First-principles data

Q: What does LC-ωPBE-D3(BJ)/SMD//B3LYP-D4 give for the aqueous cleavage of the Si-F bond of SiF3-F by HO2⁻ (keeping its O-O bond) (3 extra explicit H2O, [etchant] = 1 M, associative alternative to the lowest pathway found) (remark: this method missed its lab check; rough, as a constrained structure stands in for a saddle)?
A: The largest free energy barrier at 25 °C measured from the reactants or any preceding minimum is 67.9 kJ/mol.

Task: estimate the DLPNO-CCSD(T)/CBS//B3LYP-D4 plus ωB97M-V/SMD solvation result for the aqueous oxidation of the Si-H bond of Si(OSiH3)3-H (a cluster model of silicon's native oxide) by H2O2 (3 additional explicit water molecules, 1 M etchant, stepwise oxidation) (remark: this method missed its lab check).
Answer: largest free energy barrier at 25 °C measured from the reactants or any preceding minimum 126.7 kJ/mol and log10 of the reaction rate per bond in 1/s from the Eyring equation at 25 °C with 1 M etchant -9.4

Q: What does DLPNO-CCSD(T)/CBS//B3LYP-D4 plus ωB97M-V/SMD solvation give for B(OH)₂–OB(OH)₂ + H2O (aqueous B–O cleavage, B₂O₃ cluster model) (alternative associative route rather than the lowest found, in neat water with 3 additional explicit waters) (remark: this method missed its lab check)?
A: The largest free energy barrier at 25 °C measured from the reactants or any preceding minimum is 55.5 kJ/mol.

Q: What does LC-ωPBE-D3(BJ)/SMD//B3LYP-D4 give for the aqueous cleavage of the Si-C bond of Si(OH)3-CH2Cl (a cluster model of a low-k film, as made or after a plasma) by acid hydrolysis with H3O⁺ (3 extra explicit H2O, [etchant] = 1 M, associative alternative to the lowest pathway found) (remark: this method missed its lab check; probably too high, as the hydronium must stay beside the bond)?
A: The largest free energy barrier at 25 °C measured from the reactants or any preceding minimum is 205.9 kJ/mol.

Task: estimate the ωB97M-V/SMD//B3LYP-D4 result for the reaction SiF₃-OSi(OH)₃ + HO₂⁻ (aq, Si-O cleavage, anion O-O bond kept, SiO₂ cluster model) (3 extra explicit H2O, [etchant] = 1 M, associative alternative to the lowest pathway found) (remark: this method missed its lab check; the vibrations don't confirm a saddle).
Answer: largest free energy barrier at 25 °C measured from the reactants or any preceding minimum 58.6 kJ/mol

Task: estimate the LC-ωPBE-D3(BJ)/SMD//B3LYP-D4 result for the aqueous-phase hydrolysis of the Si-O linkage by H₃O⁺ in the Si(OSiH₃)₂F-OSiH₃ cluster representing SiO₂ (with 3 extra explicit water molecules and 1 M etchant, via an associative route) (remark: this method missed its lab check; probably too high, as the hydronium must stay beside the bond).
Answer: largest free energy barrier at 25 °C measured from the reactants or any preceding minimum 102.6 kJ/mol and log10 of the reaction rate per bond in 1/s from the Eyring equation at 25 °C with 1 M etchant -5.2

Q: What does ωB97M-V/C-PCM//B3LYP-D4 give for Si–N bond cleavage in the silicon oxynitride cluster model Si(NHSiH₃)(OSiH₃)(OH)-NHSiH₃ by F⁻ in aqueous solution (with 3 extra explicit water molecules and 1 M etchant, via an associative route) (remark: this method missed its lab check; ωB97M-V's Si-N barriers are far below those from measured etch rates)?
A: The largest free energy barrier at 25 °C measured from the reactants or any preceding minimum is 63.1 kJ/mol and the log10 of the reaction rate per bond in 1/s from the Eyring equation at 25 °C with 1 M etchant is 1.7.

Task: estimate the PBE0-D3(BJ)/SMD//B3LYP-D4 result for the H₃O⁺-assisted cleavage of the Si–N bond of Si(NH₂)F₂-NHSiH₃ (a Si3N4 model cluster) by HF in water (1 M pre-complexed etchant, +3 explicit H2O, associative route) (remark: this method missed its lab check; probably overstates the barrier, as another protonated group would leave first; ωB97M-V's Si-N barriers are far below those from measured etch rates).
Answer: Δ‡G at 25 °C (greatest increase from the reactants or any preceding local minimum, counting those off the path) 47.6 kJ/mol and log10(k_Eyring/s⁻¹) per bond at 25 °C with 1 mol/L pre-associated etchant 4.5

Q: What does ωB97M-V/SMD//B3LYP-D4 give for HF₂⁻-mediated cleavage of the Ge-O bond of GeH₃-OH in water (with 3 extra explicit water molecules and 1 M etchant, via an associative route) (remark: this method missed its lab check; rough, as its top isn't a saddle)?
A: The largest free energy barrier at 25 °C measured from the reactants or any preceding minimum is 55.9 kJ/mol, the log10 of the reaction rate per bond in 1/s from the Eyring equation at 25 °C with 1 M etchant is 3.0 and the log k_2 (Eyring, per bond, k_2 in M⁻¹ s⁻¹, 25 °C, infinite dilution) is 3.0.

Task: estimate the DLPNO-CCSD(T)/CBS//B3LYP-D4 plus ωB97M-V/SMD solvation result for the reaction of HF with Si(OH)₂F–OSi(OH)₃ (model compound for SiO₂) that cleaves the Si–O linkage in aqueous solution (with 3 extra explicit water molecules and 1 M etchant, via an associative route) (remark: this method missed its lab check).
Answer: largest free energy barrier at 25 °C measured from the reactants or any preceding minimum 47.8 kJ/mol and log10 of the reaction rate per bond in 1/s from the Eyring equation at 25 °C with 1 M etchant 4.4

Task: estimate the ωB97M-V/C-PCM//B3LYP-D4 result for the aqueous cleavage of the Hf-O bond of Hf(OH)3-OAl(OH)2(H2O) (a cluster model of doped or mixed HfO2) by HF (3 further explicit waters, etchant at 1 mol/L, a path on which the metal first binds the new group) (remark: this method missed its lab check; the metal has fewer neighbors than in many solids, so may react far more easily than its film; the metal may hold too few waters; ωB97M-V's barriers on metals are below measured ones; forms with a further bridge, which can be much lower, were left out).
Answer: largest free energy barrier at 25 °C measured from the reactants or any preceding minimum 60.9 kJ/mol and log10 of the reaction rate per bond in 1/s from the Eyring equation at 25 °C with 1 M etchant 2.1

Q: What does r²SCAN-D4/SMD//B3LYP-D4 give for the reaction SiHF₂-SiH₃ + HF₂⁻ (Si-Si cleavage, aqueous, Si cluster model) (with 3 extra explicit water molecules and 1 M etchant, via an associative route) (remark: this method missed its lab check)?
A: The largest free energy barrier at 25 °C measured from the reactants or any preceding minimum is 56.1 kJ/mol and the log10 of the reaction rate per bond in 1/s from the Eyring equation at 25 °C with 1 M etchant is 3.0.